Simulation summary

Crystal  Symmetry  Theory  Remark  Result
LiMgCrF6  P-31c  r2SCAN+U  -  net magnetization 0.3 μB per atom
In₃Pt₁₂Mo  P4/mmm  r2SCAN  -  magnetization 0.033 T; P(EF) 9 %
GaInY₂  P4/mmm  r2SCAN  -  formation energy -0.6 eV per atom
SrCu2  I41/amd  r2SCAN  -  G 23.7 GPa; Young's modulus of elasticity 61.8 GPa; Poisson's ratio (μ) 0.30; mass density 5.40 g/cm^3; bulk modulus of elasticity 52.1 GPa; universal elastic anisotropy (AU) 0.08
Hg₃Tb  P6₃/mmc  r2SCAN  metallic, and in good metals electrons carry most of the heat  Pugh's ductility index (B/G) 3.61; longitudinal acoustic velocity 2.68 km/s; shear sound velocity 1.21 km/s; average speed of sound 1.36 km/s; Debye temperature (ΘD) 142 K; κ_min 0.35 W/m·K
Mg₂NaK₃Cl₈  P3̄m1  HSE06  -  calculated VBM–CBM gap 6.3 eV
InCu₂Ba₂  C2/c  r2SCAN  -  magnitude of CQ(Cu) 35.9 MHz; max. NQR freq. (Cu) 18.2 MHz; Vzz at the In nucleus 3.95 ×10²¹ V/m²; ηQ(In) 0.14; magnitude of CQ(In) 73.8 MHz; max. NQR freq. (In) 12.3 MHz
Ni₃Ti₃GeSi₂  P6̄2m  r2SCAN  -  unscreened Drude plasma energy 1.83 eV; minimum unscreened ħω_p over polarizations 1.52 eV; lowest plasmon frequency 18.73 eV; solar absorptance αs (opaque) 47 %; fraction of daylight transmitted by a 10-nm-thick film 23 %; width of the photon-energy range with hyperbolic dispersion 0.00 eV
Ca₄SiBr₄  C2/m  r2SCAN+rVV10  -  average electron effective mass 0.51 m₀
In₄Sr  I4/mmm  r2SCAN  -  λ_dip (reflectance) 740 nm; dip reflectance 58 %
Au₃Pd₂Ti  P2₁/m  r2SCAN  -  imaginary part of the interband dielectric function at 0.5 eV 63; imaginary part of the interband dielectric function at 0.75 eV 52; imaginary part of the interband dielectric function at 1 eV 40; imaginary part of the interband dielectric function at 1.25 eV 31; imaginary part of the interband dielectric function at 1.5 eV 28; imaginary part of the interband dielectric function at 2 eV 36
PuAuRb₂O₆  I4/mmm  r2SCAN  -  electron mass m* in the basal (ab) plane 2.7 m₀
NbS₂Br₂  P1̄  r2SCAN+rVV10  -  Nb 4d electron count per atom (filled states) 3.9; S 3p electron count per atom (filled states) 4.1; centre of gravity of the occupied S 3p states with respect to the top of the valence band -4.08 eV; Br 4p electron count per atom (filled states) 5.3; centre of gravity of the occupied Br 4p states with respect to the top of the valence band -2.86 eV
Sr7SnN6  Pbcn  r2SCAN shifted to the HSE06 gap  -  calculated absorption edge offset above Eg 0.30 eV; direct absorption edge (α = 10 μm⁻¹) 3.19 eV; α_dir(589 nm) 0.55 per μm; η_max of an ideal 0.5 μm thick solar cell (direct transitions only) 17.1 %
LaAgCsBr₅  C2/c  HSE06  -  calculated minimum direct band gap 4.30 eV; calculated electronic band gap Eg with SOC included 4.22 eV
Zn₆Sr₂Ge₃  P6̄2m  r2SCAN  -  width of the photon-energy range with hyperbolic dispersion 0.14 eV; mean imaginary part of the interband dielectric function from 800 to 2500 nm 15